revTPSS gives rhombohedral Cr3Ti3Si2 in R32, #155 (remark: doubtful: it includes the strain energy of another functional's geometry) an alloy formation enthalpy from the Pm-3n parent compounds Ti3Si and Cr3Si of 46.09 meV per atom.